First-principles data

BaMg₂PdZn [P4/mmm] / r2SCAN meta-GGA / mean atomic volume: 25.9 A^3/atom